| compound | symmetry | case | method | remark | result |
|---|---|---|---|---|---|
| gas-phase reaction Al(CH3)3 + Si(NH2)(OSiH3)3 → Al(CH3)2(NH2) + Si(CH3)(OSiH3)3 | - | second reactant: a molecular model of an amino group on oxide; surface modeled: silicon oxynitride | ωB97X-D3(BJ) | - | Al–C interatomic distance for the bond that reacts in the first reactant 1.96 angstrom; Mayer bond order of the first reactant's reacting aluminum–carbon bond 1.05; Hirshfeld partial charge on the Al atom of the first reactant 0.59 e; reacting Si-N bond distance in reactant 2 1.70 angstrom; BO_Mayer(Si–N) of the reacting bond in reactant 2 1.31; Hirshfeld stockholder charge on the Si atom where the second reactant reacts 0.58 e |
| NH3 adsorbed on dehydrated a-SiO2 with strained, exposed Si sites and a free OH density of 1.4 nm⁻² | - | molecular adsorption, coverage 0.69 nm⁻² | CCSD(T)-corrected RPA+rSE//r2SCAN+rVV10 | this method missed its lab check; one small patch, and a learned potential made the glass; the surface is metastable, as it has a lower form | adsorbate binding energy Eb (more negative = stronger binding) -1.55 eV |
| 4H-SiC | P63mc | P on C's site next to a vacancy of C, 4H polytype, charge 0, spin 1/2, on the hexagonal site of C and the quasi-cubic site of C, about Cs symmetry, nucleus: Si with 4 C at 1.88 to 1.90 Å, 3.11 Å from the atom with the most spin, mean of 2 alike | PBEsol on HSE06 geometries | this charge is never the stable one; rough, as it's sensitive to the k-mesh; the isotropic part lacks core polarization | A_iso(²⁹Si) -8.64 MHz; ²⁹Si anisotropic hyperfine parameter b (with A∥ = a + 2b) -2.33 MHz |
| diffusion of the Si vacancy along the coincidence interface of B20 CoSi(001) with TiN(001) | - | matched at 4:9 surface cells, rotated by 0°, TiN strained by -2.4% and -2.4% | r²SCAN | this method missed its lab check; an idealized interface; the host has moments that may be an artifact; not relaxed in its magnetic state; the interface was relaxed in a higher electronic state | [100] migration barrier 1.58 eV; [010] migration barrier 1.58 eV; lowest activation energy for migration along the boundary minus that in the bulk 0.50 eV; migration barrier in the easiest direction minus the bulk's, plus the segregation energy -0.66 eV |
| wurtzite-type Al0.67Sc0.33N containing Si at 12.5% of cation sites and charge-balancing cation vacancies at 4.17% of cation sites | - | unstressed, disorder represented by a single Al24Sc16Si6N48 quasirandom cell | r2SCAN+rVV10 | - | mean Z* of Al normal to the c axis 2.66 e; mean Born dynamical charge of Al along [0001] or [001] (c axis) 2.75 e; mean Z* of Sc normal to the c axis 3.04 e; mean Born dynamical charge of Sc along [0001] or [001] (c axis) 3.28 e; mean Z* of Si normal to the c axis 3.28 e; mean Born dynamical charge of Si along [0001] or [001] (c axis) 3.42 e |
| third intermediate in the aqueous cleavage of the Si-N bond of Si(NH2)3-NHSiH3 (a cluster model of silicon nitride) by acetic acid | - | 3 further explicit waters, etchant at 1 mol/L, associative path; at this point: adduct | ωB97M-V/SMD//B3LYP-D4 | - | Wiberg bond index of the Si–N bond to the leaving group 0.61; IAO atomic charge at the Si centre 1.70 e; IAO partial charge of the leaving nitrogen atom -1.16 e |
| beta-N4Si3 | - | pair made of Si-site C and Si-site P, charge -1, atom: P with 4 N at 1.54 to 1.69 Å, part of the defect | r2SCAN ΔSCF | such values missed their lab check, which had only other elements | P 2p binding energy minus that of phosphorus substituting for silicon in charge state +1 -1.92 eV; initial-state contribution to the P 2p core-level shift relative to substitutional P on the Si site in charge state +1 -1.97 eV; core-hole screening contribution to the P 2p binding-energy shift with respect to substitutional P_Si with charge +1 0.05 eV |
| gas-phase reaction Al(NEtMe)3 → Al(NHMe)(NEtMe)2 + C2H4 | - | - | PBE0-D3(BJ) | not checked against measurements | reaction enthalpy change, ΔH_rxn (298 K) 89.9 kJ/mol; entropy of reaction at 298 K and 1 bar 172 J/(mol K) |
| PSG with a 1:8 P:Si atomic ratio (modeled as Si32P4O74) | - | reaction P=O + H2O → P(OH)-OH of one molecule with one P=O bond, at an individual P=O group chosen for a low-lying transition state, bond distance 1.45 Å, target P bearing 4 O, the group's O linked to 1 P | PBE0-D3(BJ) on r2SCAN+rVV10 geometries | the same calculation in r2SCAN+rVV10 missed its lab check on reaction energies; the glass is a bond-switching model | reaction energy ΔE referenced to the isolated molecule and the bare glass, negative if favorable -0.05 eV |
| O vacancy with extra NH, near the a-HfO2/a-InGaZn4O7 interface | - | d_int = 0.6 Å (in a-InGaZn4O7, from interface #1) | HISS | one site in one model; the passivant doesn't stay bonded at the defect; includes a wider rearrangement of the stack; the same calculation in HSE06 missed its lab check | defect level (+4/0) above EV of a-InGaZn4O7 1.98 eV |
| C40 Si2V | - | - | TASK | not checked against measurements | ρ₀λ product along a (constant mean free path approximation) 19.0 ×10⁻¹⁶ Ω m²; ρλ along the c axis at constant λ 17.4 ×10⁻¹⁶ Ω m²; direction-averaged ρ₀λ product (constant mean free path approximation) 18.4 ×10⁻¹⁶ Ω m² |
| WCl5* + H* → WCl4* + HCl* step on the (110) surface of W | - | - | r2SCAN+rVV10//rev-vdW-DF2 | this method puts whole depositions too far uphill | reaction energy with each species adsorbed separately 1.68 eV |
| initially bare AlN(10-10), after replacing 3.2 N per nm² by 3 Cl each | - | 0.93 nm² cell | HSE06//r2SCAN+rVV10 | - | shift of the vacuum level from the unmodified surface, relative to the potential deep in the slab 1.96 eV |
| third transition state in the aqueous cleavage of the Si-O bond of Si(OPO(OH)2)(OSiH3)2-OSiH3 (a cluster model of SiO2) by HF | - | 3 further explicit waters, etchant at 1 mol/L, associative path; at this point: Si-O breaks | B3LYP-D4/C-PCM | - | r(Si–O_leaving) 2.187 angstrom; magnitude of the unstable-mode frequency 81 cm⁻¹ |
| clean Cu(111) | - | reaction IiPr → C9H15N2* + H* (by C-H scission; IiPr = 1,3-diisopropylimidazol-2-ylidene), lateral cell area: 1.48 nm² | rev-vdW-DF2//r2SCAN+rVV10 | not checked against measurements | reaction energy from the separated reactants to the adsorbed products, with the surface annealed -1.18 eV |
| the reaction CNH2* → NH2* + C* on Ru/Si-terminated CsCl-type RuSi(110) | - | - | r2SCAN+rVV10//rev-vdW-DF2 | the same calculation in rev-vdW-DF2 missed its lab check; the surface itself rearranges | ETS − EIS, with the adsorbed reactant as initial state 1.49 eV |